Within r2SCAN, Ti3IrPdIn3 (space group P-6) is found to have a near-Fermi-level density of states (DOS, window half-width ≈ 0.4 eV) of 0.705 states/eV per atom.